Density: calculated and measured

Cs-I
- calculated, PBE: 1.887 g/cm³
- calculated, PBEsol: 2.037 g/cm³
- calculated, r²SCAN: 1.791 g/cm³
- calculated, r²SCAN+rVV10: 1.88 g/cm³
- expt.: 1.873 g/cm³ (bcc, 293 K)
- expt.: 1.93 g/cm³ (approximate)

BaCaB2O5 (P21/c)
- calculated, r²SCAN: 3.74 g/cm³
- expt.: 3.759 g/cm³ (single crystal, calculated from X-ray cell, X-ray diffraction)

cubic CoO (Fm-3m)
- calculated, r²SCAN+U: 6.43 g/cm³
- calculated, r²SCAN+U+rVV10: 6.5 g/cm³
- calculated, r²SCAN: 6.58 g/cm³
- calculated, HSE06+D3: 6.46 g/cm³
- calculated, r²SCANh: 6.55 g/cm³
- calculated, HSE06: 6.48 g/cm³
- calculated, r²SCAN+rVV10: 6.64 g/cm³
- calculated, PBEsol: 6.917 g/cm³
- expt.: 6.438 g/cm³ (NaCl structure)
- expt.: 6470 kg/m³, or 6.47 g/cm³ (cubic, 298 K)
- expt.: 6.45 g/cm³ (cubic, 298 K)

Se4N4 (C2/c)
- calculated, r²SCAN+rVV10: 4.26 g/cm³
- calculated, r²SCAN+D3(BJ): 4.224 g/cm³
- expt.: 4.2 g/cm³ (monoclinic)

antiperovskite Ag3SI (Pm-3m)
- calculated, PBE: 6.447 g/cm³
- calculated, r²SCAN+rVV10: 6.72 g/cm³
- expt.: 6.86 g/cm³ (β, single crystal, measured density)

YAgSe2 (P212121)
- calculated, r²SCAN: 5.91 g/cm³
- calculated, HSE06: 5.879 g/cm³
- calculated, r²SCAN+rVV10: 6.02 g/cm³
- expt.: 5.79 g/cm³ (orthorhombic, AgErSe2 type, X-ray density)

bcc Ca
- calculated, r²SCAN: 1.54 g/cm³
- calculated, r²SCAN+rVV10: 1.55 g/cm³
- calculated, PBEsol: 1.648 g/cm³
- calculated, PBE: 1.578 g/cm³
- expt.: 1.52 g/cm³ (bcc, 753 K)
- expt.: 1.483 g/cm³ (bcc, 773 K, X-ray)
- expt.: 1.487 g/cm³ (bcc, 773 K)

monoclinic Y2O3 (C2/m)
- calculated, r²SCAN+rVV10: 5.5 g/cm³
- calculated, r²SCAN: 5.45 g/cm³
- calculated, PBE0: 5.49 g/cm³
- calculated, r²SCANh: 5.48 g/cm³
- calculated, r²SCAN0: 5.52 g/cm³
- calculated, PBEsol: 5.563 g/cm³
- calculated, PBE: 5.369 g/cm³
- calculated, HSE06: 5.49 g/cm³
- expt.: 5.43 g/cm³ (monoclinic)
- expt.: 5.41 g/cm³ (monoclinic, theoretical (X-ray) density)

HoAgSe2 (P212121)
- calculated, r²SCAN+rVV10: 7.43 g/cm³
- calculated, r²SCAN: 7.28 g/cm³
- expt.: 7.17 g/cm³ (orthorhombic, AgErSe2 type, X-ray)

spinel CdCr2O4
- calculated, r²SCAN: 5.84 g/cm³
- calculated, PBEsol: 5.887 g/cm³
- calculated, PBE: 5.71 g/cm³
- calculated, r²SCAN+U: 5.81 g/cm³
- calculated, r²SCAN+rVV10: 5.89 g/cm³
- expt.: 5790 kg/m³, or 5.79 g/cm³
- expt.: 5.89 g/cm³ (spinel, X-ray density)

V7Al45 (C2/m)
- calculated, r²SCAN: 3.17 g/cm³
- expt.: 3.099 g/cm³ (X-ray)

UO2(NO3)2·6H2O (Cmc21)
- calculated, r²SCAN+rVV10: 3.02 g/cm³
- expt.: 2.81 g/cm³ (298 K)
- expt.: 2.807 g/cm³
- expt.: 2.8 g/cm³
- expt.: 2.74 g/cm³ (288 to 298 K)

AgF2 (Pbca)
- calculated, HSE06: 5.51 g/cm³
- calculated, PBE: 5.25 g/cm³
- expt.: 5.942 g/cm³ (orthorhombic)

(NO2)ClO4 (C2/c)
- calculated, r²SCAN+D4: 2.34 g/cm³
- calculated, r²SCAN: 2.26 g/cm³
- calculated, r²SCAN+rVV10: 2.39 g/cm³
- expt.: 2.2 g/cm³ (solid, single crystal)

ErSF (P4/nmm)
- calculated, PBE: 7.58 g/cm³
- calculated, r²SCAN: 7.72 g/cm³
- calculated, r²SCAN+rVV10: 7.83 g/cm³
- expt.: 7.63 g/cm³ (tetragonal PbFCl type, X-ray density)

Ir2P (Fm-3m)
- calculated, PBEsol: 16.29 g/cm³
- calculated, PBE: 15.81 g/cm³
- calculated, r²SCAN: 16.16 g/cm³
- expt.: 16.163 g/cm³ (x-ray)